Calculated properties

[r2SCAN shifted to the HSE06 gap] Li2Ag2ZnF6 (No. 12): energy at which direct absorption first reaches 1 per micrometre = 4.68 eV, computed absorption onset energy minus bandgap = 0.87 eV, energy at which direct absorption first reaches 10 per micrometre = 6.05 eV, α_dir(589 nm) = 0.00 per μm, theoretical maximum power conversion efficiency of a 0.5 μm thick solar cell from direct absorption = 0.0 %
[r2SCAN+rVV10 shifted to the HSE06 gap] RbTlI2 (No. 123): energy at which direct absorption first reaches 1 per micrometre = 3.08 eV, computed absorption onset energy minus bandgap = 0.47 eV, energy at which direct absorption first reaches 10 per micrometre = 3.86 eV, α_dir(589 nm) = 0.00 per μm, theoretical maximum power conversion efficiency of a 0.5 μm thick solar cell from direct absorption = 3.0 %
[r2SCAN shifted to the HSE06 gap] zircon-type thorium orthogermanate: energy at which direct absorption first reaches 1 per micrometre = 6.10 eV, computed absorption onset energy minus bandgap = 0.28 eV, energy at which direct absorption first reaches 10 per micrometre = 7.04 eV, α_dir(589 nm) = 0.00 per μm, theoretical maximum power conversion efficiency of a 0.5 μm thick solar cell from direct absorption = 0.0 %
[r2SCAN+U+rVV10 shifted to the HSE06 gap] Fr2MoOCl5 (No. 107): energy at which direct absorption first reaches 1 per micrometre = 3.33 eV, computed absorption onset energy minus bandgap = 0.40 eV, energy at which direct absorption first reaches 10 per micrometre = 4.32 eV, α_dir(589 nm) = 0.00 per μm, theoretical maximum power conversion efficiency of a 0.5 μm thick solar cell from direct absorption = 2.1 %
[r2SCAN+rVV10 shifted to the HSE06 gap] Na2ScBr5 (No. 63): energy at which direct absorption first reaches 1 per micrometre = 4.36 eV, computed absorption onset energy minus bandgap = 0.22 eV, energy at which direct absorption first reaches 10 per micrometre = 4.68 eV, α_dir(589 nm) = 0.00 per μm, theoretical maximum power conversion efficiency of a 0.5 μm thick solar cell from direct absorption = 0.0 %
[r2SCAN shifted to the HSE06 gap] Na2ScInSi4O12 (C2): energy at which direct absorption first reaches 1 per micrometre = 6.57 eV, computed absorption onset energy minus bandgap = 0.25 eV, energy at which direct absorption first reaches 10 per micrometre = 7.22 eV, α_dir(589 nm) = 0.00 per μm, theoretical maximum power conversion efficiency of a 0.5 μm thick solar cell from direct absorption = 0.0 %
[r2SCAN shifted to the HSE06 gap] PbYAgF6 (No. 163): energy at which direct absorption first reaches 1 per micrometre = 5.62 eV, computed absorption onset energy minus bandgap = 0.50 eV, energy at which direct absorption first reaches 10 per micrometre = 6.74 eV, α_dir(589 nm) = 0.00 per μm, theoretical maximum power conversion efficiency of a 0.5 μm thick solar cell from direct absorption = 0.0 %
[r2SCAN+rVV10 shifted to the HSE06 gap] AsS5Cl (P1): energy at which direct absorption first reaches 1 per micrometre = 3.20 eV, computed absorption onset energy minus bandgap = 0.25 eV, energy at which direct absorption first reaches 10 per micrometre = 3.62 eV, α_dir(589 nm) = 0.00 per μm, theoretical maximum power conversion efficiency of a 0.5 μm thick solar cell from direct absorption = 2.5 %
[r2SCAN+U shifted to the HSE06 gap] Ca2CoNpO6 (P21/c): energy at which direct absorption first reaches 1 per micrometre = 3.48 eV, computed absorption onset energy minus bandgap = 0.39 eV, energy at which direct absorption first reaches 10 per micrometre = 3.58 eV, α_dir(589 nm) = 0.00 per μm, theoretical maximum power conversion efficiency of a 0.5 μm thick solar cell from direct absorption = 1.4 %
[r2SCAN+rVV10 shifted to the HSE06 gap] C16H12Cl2O3 (Cc): energy at which direct absorption first reaches 1 per micrometre = 4.26 eV, computed absorption onset energy minus bandgap = 0.21 eV, energy at which direct absorption first reaches 10 per micrometre = 4.64 eV, α_dir(589 nm) = 0.00 per μm, theoretical maximum power conversion efficiency of a 0.5 μm thick solar cell from direct absorption = 0.0 %
[r2SCAN shifted to the HSE06 gap] SrTa2O3(PO4)2 (R-3m): energy at which direct absorption first reaches 1 per micrometre = 4.53 eV, computed absorption onset energy minus bandgap = 0.30 eV, energy at which direct absorption first reaches 10 per micrometre = 4.94 eV, α_dir(589 nm) = 0.00 per μm, theoretical maximum power conversion efficiency of a 0.5 μm thick solar cell from direct absorption = 0.0 %
[r2SCAN shifted to the HSE06 gap] Ca2YNbO6 (No. 14): energy at which direct absorption first reaches 1 per micrometre = 5.24 eV, computed absorption onset energy minus bandgap = 0.20 eV, energy at which direct absorption first reaches 10 per micrometre = 5.35 eV, α_dir(589 nm) = 0.00 per μm, theoretical maximum power conversion efficiency of a 0.5 μm thick solar cell from direct absorption = 0.0 %
[r2SCAN+rVV10 shifted to the HSE06 gap] C4H2N2O2STl2 (No. 14): energy at which direct absorption first reaches 1 per micrometre = 3.72 eV, computed absorption onset energy minus bandgap = 0.50 eV, energy at which direct absorption first reaches 10 per micrometre = 3.85 eV, α_dir(589 nm) = 0.00 per μm, theoretical maximum power conversion efficiency of a 0.5 μm thick solar cell from direct absorption = 0.6 %
[r2SCAN+rVV10 shifted to the HSE06 gap] RbCdAuSe2 (No. 67): energy at which direct absorption first reaches 1 per micrometre = 3.08 eV, computed absorption onset energy minus bandgap = 0.52 eV, energy at which direct absorption first reaches 10 per micrometre = 3.44 eV, α_dir(589 nm) = 0.00 per μm, theoretical maximum power conversion efficiency of a 0.5 μm thick solar cell from direct absorption = 3.5 %
[r2SCAN+U shifted to the HSE06 gap] ZnAlVO4 (No. 74): energy at which direct absorption first reaches 1 per micrometre = 2.89 eV, computed absorption onset energy minus bandgap = 0.13 eV, energy at which direct absorption first reaches 10 per micrometre = 2.91 eV, α_dir(589 nm) = 0.00 per μm, theoretical maximum power conversion efficiency of a 0.5 μm thick solar cell from direct absorption = 5.5 %
[r2SCAN+rVV10 shifted to the HSE06 gap] NaCSO3Cl3·H2O (No. 14): energy at which direct absorption first reaches 1 per micrometre = 6.50 eV, computed absorption onset energy minus bandgap = 0.22 eV, energy at which direct absorption first reaches 10 per micrometre = 6.99 eV, α_dir(589 nm) = 0.00 per μm, theoretical maximum power conversion efficiency of a 0.5 μm thick solar cell from direct absorption = 0.0 %
[r2SCAN shifted to the HSE06 gap] RaSrF4 (No. 141): energy at which direct absorption first reaches 1 per micrometre = 8.39 eV, computed absorption onset energy minus bandgap = 0.31 eV, energy at which direct absorption first reaches 10 per micrometre = 9.00 eV, α_dir(589 nm) = 0.00 per μm, theoretical maximum power conversion efficiency of a 0.5 μm thick solar cell from direct absorption = 0.0 %
[r2SCAN shifted to the HSE06 gap] Rb2PaNpO6 (No. 123): energy at which direct absorption first reaches 1 per micrometre = 3.39 eV, computed absorption onset energy minus bandgap = 0.42 eV, energy at which direct absorption first reaches 10 per micrometre = 4.57 eV, α_dir(589 nm) = 0.00 per μm, theoretical maximum power conversion efficiency of a 0.5 μm thick solar cell from direct absorption = 0.5 %
[r2SCAN shifted to the HSE06 gap] RbAuF2 (No. 194): energy at which direct absorption first reaches 1 per micrometre = 5.93 eV, computed absorption onset energy minus bandgap = 1.38 eV, energy at which direct absorption first reaches 10 per micrometre = 5.97 eV, α_dir(589 nm) = 0.00 per μm, theoretical maximum power conversion efficiency of a 0.5 μm thick solar cell from direct absorption = 0.0 %
[r2SCAN+U shifted to the HSE06 gap] Mg2FeNbO6 (R3): energy at which direct absorption first reaches 1 per micrometre = 4.11 eV, computed absorption onset energy minus bandgap = 0.18 eV, energy at which direct absorption first reaches 10 per micrometre = 4.19 eV, α_dir(589 nm) = 0.00 per μm, theoretical maximum power conversion efficiency of a 0.5 μm thick solar cell from direct absorption = 0.0 %
[r2SCAN+rVV10 shifted to the HSE06 gap] FrEuCl3 (No. 127): energy at which direct absorption first reaches 1 per micrometre = 3.24 eV, computed absorption onset energy minus bandgap = 0.33 eV, energy at which direct absorption first reaches 10 per micrometre = 4.39 eV, α_dir(589 nm) = 0.00 per μm, theoretical maximum power conversion efficiency of a 0.5 μm thick solar cell from direct absorption = 2.6 %
[r2SCAN+rVV10 shifted to the HSE06 gap] TaClF8 (No. 54): energy at which direct absorption first reaches 1 per micrometre = 5.72 eV, computed absorption onset energy minus bandgap = 0.11 eV, energy at which direct absorption first reaches 10 per micrometre = 6.82 eV, α_dir(589 nm) = 0.00 per μm, theoretical maximum power conversion efficiency of a 0.5 μm thick solar cell from direct absorption = 0.0 %
[r2SCAN shifted to the HSE06 gap+SOC] RbBiClF3 (No. 12): energy at which direct absorption first reaches 1 per micrometre = 4.77 eV, computed absorption onset energy minus bandgap = 0.07 eV, energy at which direct absorption first reaches 10 per micrometre = 4.80 eV, α_dir(589 nm) = 0.00 per μm, theoretical maximum power conversion efficiency of a 0.5 μm thick solar cell from direct absorption = 0.0 %
[r2SCAN+rVV10 shifted to the HSE06 gap] nitryl hexafluoroarsenate (No. 12): energy at which direct absorption first reaches 1 per micrometre = 6.08 eV, computed absorption onset energy minus bandgap = 0.11 eV, energy at which direct absorption first reaches 10 per micrometre = 6.31 eV, α_dir(589 nm) = 0.00 per μm, theoretical maximum power conversion efficiency of a 0.5 μm thick solar cell from direct absorption = 0.0 %
[r2SCAN shifted to the HSE06 gap] Al(H2PO2)3 (No. 15): energy at which direct absorption first reaches 1 per micrometre = 7.68 eV, computed absorption onset energy minus bandgap = 0.29 eV, energy at which direct absorption first reaches 10 per micrometre = 7.97 eV, α_dir(589 nm) = 0.00 per μm, theoretical maximum power conversion efficiency of a 0.5 μm thick solar cell from direct absorption = 0.0 %
[r2SCAN shifted to the HSE06 gap] RbHgPdF6 (No. 5): energy at which direct absorption first reaches 1 per micrometre = 3.16 eV, computed absorption onset energy minus bandgap = 0.02 eV, energy at which direct absorption first reaches 10 per micrometre = 5.85 eV, α_dir(589 nm) = 0.00 per μm, theoretical maximum power conversion efficiency of a 0.5 μm thick solar cell from direct absorption = 0.8 %
[r2SCAN shifted to the HSE06 gap] Zn2ScAsO6 (No. 15): energy at which direct absorption first reaches 1 per micrometre = 4.24 eV, computed absorption onset energy minus bandgap = 0.06 eV, energy at which direct absorption first reaches 10 per micrometre = 4.98 eV, α_dir(589 nm) = 0.00 per μm, theoretical maximum power conversion efficiency of a 0.5 μm thick solar cell from direct absorption = 0.0 %
[r2SCAN shifted to the HSE06 gap] Mg3MnS4 (No. 13): energy at which direct absorption first reaches 1 per micrometre = 3.75 eV, computed absorption onset energy minus bandgap = 0.29 eV, energy at which direct absorption first reaches 10 per micrometre = 4.58 eV, α_dir(589 nm) = 0.00 per μm, theoretical maximum power conversion efficiency of a 0.5 μm thick solar cell from direct absorption = 0.5 %
[r2SCAN+rVV10 shifted to the HSE06 gap] ThS2Cl2 (No. 12): energy at which direct absorption first reaches 1 per micrometre = 3.59 eV, computed absorption onset energy minus bandgap = 0.61 eV, energy at which direct absorption first reaches 10 per micrometre = 4.37 eV, α_dir(589 nm) = 0.00 per μm, theoretical maximum power conversion efficiency of a 0.5 μm thick solar cell from direct absorption = 1.2 %
[r2SCAN shifted to the HSE06 gap] Ba2CaO3 (No. 164): energy at which direct absorption first reaches 1 per micrometre = 3.82 eV, computed absorption onset energy minus bandgap = 0.16 eV, energy at which direct absorption first reaches 10 per micrometre = 5.21 eV, α_dir(589 nm) = 0.00 per μm, theoretical maximum power conversion efficiency of a 0.5 μm thick solar cell from direct absorption = 0.2 %
[r2SCAN shifted to the HSE06 gap] Sc2(SO4)3 (R-3c): energy at which direct absorption first reaches 1 per micrometre = 6.66 eV, computed absorption onset energy minus bandgap = 0.11 eV, energy at which direct absorption first reaches 10 per micrometre = 6.78 eV, α_dir(589 nm) = 0.00 per μm, theoretical maximum power conversion efficiency of a 0.5 μm thick solar cell from direct absorption = 0.0 %
[r2SCAN+rVV10 shifted to the HSE06 gap] Cs3Cd2Br3Cl4 (No. 71): energy at which direct absorption first reaches 1 per micrometre = 3.51 eV, computed absorption onset energy minus bandgap = 0.43 eV, energy at which direct absorption first reaches 10 per micrometre = 5.34 eV, α_dir(589 nm) = 0.00 per μm, theoretical maximum power conversion efficiency of a 0.5 μm thick solar cell from direct absorption = 1.0 %